First-principles data

GeMgN4Pb2 [No. 82], neutral vacancy on the Ge sublattice, 32-atom cell, from the pure elements
functional: PET-OMat-S (machine-learned potential)
defect formation enthalpy ΔHf: 5.13 eV

ordered Sn0.125Ge0.125Si0.75 [No. 111], neutral vacancy on the Ge sublattice, 32-atom cell, from the pure elements
functional: vdW-DF-cx
remark: doubtful: it includes the strain energy of another functional's geometry
defect formation enthalpy ΔHf: 2.04 eV

ordered In0.375Al0.625P [No. 8], neutral Al-on-P antisite defect (site 7 of 8), 32-atom cell, from the pure elements
functional: PET-OMat-S (machine-learned potential)
defect formation enthalpy ΔHf: 3.46 eV

antiperovskite ClNa3O, neutral interstitial Li, 40-atom cell, from the pure elements
functional: MACE-MPA-0 (machine-learned potential)
defect formation enthalpy ΔHf: 1.52 eV

ordered WS0.5Se1.5 [No. 2], neutral Se-on-S antisite defect, 24-atom cell, from the pure elements
functional: PBE+D3(BJ)
defect formation enthalpy ΔHf: 0.59 eV

hexagonal Na3Bi [P63/mmc], neutral Bi vacancy, 24-atom cell, Bi-rich
functional: DFT (r2SCAN)
defect formation enthalpy ΔHf: 1.86 eV

rock-salt lanthanum monoantimonide, neutral vacancy on the La sublattice, 32-atom cell, La-rich
functional: r2SCAN+rVV10
remark: doubtful: it includes the strain energy of another functional's geometry
defect formation enthalpy ΔHf: 6.35 eV

C3Hf4N [No. 221], neutral vacancy on the Hf sublattice (next to 6 C), 32-atom cell, from the pure elements
functional: MACE-MPA-0 (machine-learned potential)
defect formation enthalpy ΔHf: 7.64 eV

corundum (aluminum(III) oxide), neutral vacancy on the Al sublattice, 40-atom cell, O-rich
functional: DFT (LDA)
remark: doubtful: it includes the strain energy of another functional's geometry
defect formation enthalpy ΔHf: 4.02 eV

ordered Hf0.75Zr0.25O2 [No. 25], neutral interstitial Zr, 24-atom cell, from the pure elements
functional: DFT (PBE)
defect formation enthalpy ΔHf: 3.77 eV

Hf2S3Se, neutral S vacancy (site 1 of 3) in a sheet, 36-atom cell, from the pure elements
functional: MACE-MPA-0 (machine-learned potential)
defect formation enthalpy ΔHf: 2.83 eV

hafnium(IV) oxide [No. 29], neutral vacancy on the O sublattice (4-fold site), 24-atom cell, Hf-rich
functional: SevenNet-l3i5+D3(BJ) (machine-learned potential)
defect formation enthalpy ΔHf: 1.64 eV

ordered SnGe1.5Si0.5N4 [No. 8], neutral vacancy on the N sublattice (site 5 of 6), 28-atom cell, from the pure elements
functional: optB88-vdW
remark: doubtful: it includes the strain energy of another functional's geometry
defect formation enthalpy ΔHf: 1.87 eV

AgAs2NiSr [No. 119], neutral vacancy on the Ag sublattice, under +2% of biaxial strain in the (001) plane, 25-atom cell, from the pure elements
functional: DFT (PBEsol)
defect formation enthalpy ΔHf: -0.52 eV

Al2Ga5Sb7 [No. 44], neutral vacancy on the Al sublattice, 28-atom cell, from the pure elements
functional: DFT (r2SCAN)
remark: doubtful
defect formation enthalpy ΔHf: 2.61 eV

γ-InSe [R3m], neutral Se vacancy (site 2 of 2), 28-atom cell, In-rich
functional: PET-MAD-S 1.6+D3(BJ) (machine-learned potential)
defect formation enthalpy ΔHf: 1.38 eV

AlIn5Sb6 [No. 25], neutral Al-on-In antisite defect (site 2 of 3), 24-atom cell, from the pure elements
functional: DFT (r2SCAN)
defect formation enthalpy ΔHf: 0.01 eV

cobalt metal [No. 139], neutral Co vacancy, under +2.4% of biaxial strain in the (001) plane, 27-atom cell, from the pure elements
functional: EAM (force field)
defect formation enthalpy ΔHf: 1.67 eV
measured: Co (P63/mmc): vacancy formation energy 1.34 eV (positron angular correlation)

RhCu5Al6 [Pmmm], neutral Al-on-Cu antisite (next to 8 Al, 5 Cu and 1 Rh), 24-atom cell, from the pure elements
functional: PET-MAD-S 1.6 (machine-learned potential)
defect formation enthalpy ΔHf: 1.18 eV

magnesium monoxide, neutral vacancy on the O sublattice, 32-atom cell, Mg-rich
functional: PET-OMat-S+D3(BJ) (machine-learned potential)
defect formation enthalpy ΔHf: 1.51 eV

ordered AlP0.5Sb0.375As0.125 [No. 160], neutral Al-on-P antisite defect (site 2 of 2), 32-atom cell, from the pure elements
functional: DFT (PBEsol)
defect formation enthalpy ΔHf: 3.37 eV

Heusler AlRu2Ti [No. 225], neutral Ti-on-Ru antisite defect, 32-atom cell, from the pure elements
functional: rev-vdW-DF2
remark: doubtful: it includes the strain energy of another functional's geometry
defect formation enthalpy ΔHf: 0.60 eV

BiSbSnTe4 [No. 160], neutral Bi-on-Sb antisite defect, 28-atom cell, from the pure elements
functional: DFT (LDA)
remark: doubtful: it includes the strain energy of another functional's geometry
defect formation enthalpy ΔHf: -0.31 eV

Pt2W [No. 71], neutral vacancy on the Pt sublattice, 27-atom cell, Pt-rich
functional: DFT (PBE)
remark: doubtful: it includes the strain energy of another functional's geometry
defect formation enthalpy ΔHf: 2.22 eV

ordered CdS0.5Se0.5 [No. 156], neutral vacancy on the S sublattice, 36-atom cell, from the pure elements
functional: DFT (r2SCAN)
remark: doubtful: it includes the strain energy of another functional's geometry
defect formation enthalpy ΔHf: 3.41 eV

Ir2P [Fm-3m], neutral O interstitial, 24-atom cell, P-rich
functional: revPBE
remark: doubtful: it includes the strain energy of another functional's geometry
defect formation enthalpy ΔHf: 1.72 eV

Al3As7Ga4 [No. 8], neutral Al-on-As antisite defect (site 3 of 7), 42-atom cell, from the pure elements
functional: PBEsol+D3(BJ)
remark: doubtful: it includes the strain energy of another functional's geometry
defect formation enthalpy ΔHf: 3.02 eV

Sb4Sr3Zn4 [No. 12], neutral vacancy on the Sr sublattice (17-fold site), 33-atom cell, from the pure elements
functional: DFT (PBEsol)
defect formation enthalpy ΔHf: 1.88 eV

ordered Mo0.5W0.5S2 [No. 187], neutral vacancy on the Mo sublattice, 24-atom cell, from the pure elements
functional: PET-OMat-S+D3(BJ) (machine-learned potential)
defect formation enthalpy ΔHf: 6.64 eV

CaCH2O3Cl [No. 12], neutral vacancy on the Cl sublattice, 32-atom cell, from the pure elements
functional: DFT (PBE)
remark: doubtful: it includes the strain energy of another functional's geometry
defect formation enthalpy ΔHf: 3.58 eV

MoS2Se2Ta [No. 156], neutral vacancy on the Ta sublattice, 24-atom cell, from the pure elements
functional: MACE-MPA-0 (machine-learned potential)
remark: doubtful: it includes the strain energy of another functional's geometry
defect formation enthalpy ΔHf: 4.32 eV

Li2AuGe [F-43m], neutral Li vacancy (next to 4 Au and 4 Li), 32-atom cell, from the pure elements
functional: DFT (PBE)
defect formation enthalpy ΔHf: 1.12 eV